Simulation summary

khatyrkite (Al2Cu), (100) slab, 8.9 Å film
functional: PET-OMAD-S (machine-learned potential)
surface energy γ: 1.47 J/m^2

Ag2CuAl2 (No. 12), (001) slab, 13.9 Å film
functional: PET-OMat-S (machine-learned potential)
surface energy γ: 0.96 J/m^2

Ge7C (No. 215)
functional: PET-OMat-S (machine-learned potential)
volume: 20.5 Å³ per atom

ordered WS0.5Se1.5 (No. 156), Mo_W center (next to 3 S and 3 Se), 1 in 8
functional: r²SCAN+D3(BJ)
a-axis lattice constant: 3.264 Å
length of lattice vector c: 12.90 Å
mean dopant–neighbour distance over the 6 closest atoms: 2.476 Å
atomic volume change ΔΩ/Ω0: 0.071 %